Simulation summary

compound, space group, case, theory, remark, result, experimental value
HfN, P63/mmc, "(10-10) surface, 8.1 Å film", PBEsol, -, work function Φ 3.9 eV, HfN (Fm-3m): work function 3.7 eV
AuAl, "P21/m, #11", "(100) surface plane, 12.8 Å film", PBE, -, average nearest-neighbor distance ⟨d_NN⟩ 2.607 angstrom; film thickness (nucleus to nucleus) 11.32 angstrom; closest atom–atom distance 2.586 angstrom, -
Y2Pd2Pb, "P4/mbm, #127", "(100) surface plane, 7.7 Å film", r2SCAN, -, work function Φ 3.2 eV, -
MgCoGeO4, "Imma, #74", "neutral O monovacancy (next to 1 Co, 1 Ge and 2 Mg), 28-atom cell, from the pure elements", PBEsol, -, ΔE_f 4.7 eV, -
SrPb, "P21/m, #11", -, PBE, -, average DOS within approximately ±0.4 eV of the Fermi level 0.462 states/eV per atom, -
CaZrCo4Si4, "C2/m, #12", "neutral Si monovacancy (site 1 of 2), 30-atom cell, from the pure elements", r2SCAN, doubtful: it includes the strain energy of another functional's geometry, ΔE_f 3.9 eV, -
Mg2SnBr6, "C2/m, #12", "2D form, 1 layer", r2SCAN+D3(BJ), -, theoretical E_g (direct) 3.587 eV, -
3C-SiC, -, "(110) surface plane, 13.9 Å film, hydrogen-capped", PET-MAD-S 1.6 (machine-learned potential), -, surface energy γ relative to the bulk crystal and gas-phase H2 0.069 J/m², -
AlCu, "P4/mmm, #123", "neutral Al monovacancy, 32-atom cell", PBEsol, -, mean radial shift ⟨Δr⟩ of the defect's first neighbours (negative if inward) -0.031 angstrom; maximum atomic displacement in the host lattice 0.098 angstrom, -
Hf2ZrS2Se4, "Cm, #8", "2D form, 2 layers", TPSS, -, theoretical E_g (direct) 1.400 eV, -
Ga6AlInP6As2, "P1, #1", -, GFN1-xTB (tight binding), -, cell volume per atom 23 Å3/atom, -
In5AlP3As3, "P3m1, #156", "Mg on the In site (site 1 of 5), 1 in 15", PBEsol, -, theoretical widest gap in the density of states around E_F 0.405 eV; theoretical energy gap between occupied and unoccupied states 0.000 eV, -
InSb, -, "(110)-oriented film, about 9 Å thick, with As for the outermost Sb", PBE+D2, -, electron affinity (EA) 4.2 eV, -
C54 TiGe2, "Fddd, #70", "(100) surface plane, 5.0 Å film", PBEsol, -, work function Φ 4.0 eV, -
Sb4Te5Se, "P1, #1", "neutral Se-on-Te antisite defect (site 5 of 5), 30-atom cell, from the pure elements", PBE+D3(BJ), -, ΔE_f -0.2 eV, -
Al6P2As3Sb, "Cm, #8", "(010) surface plane, 18.2 Å film", PBE, -, ionization potential 5.1 eV, -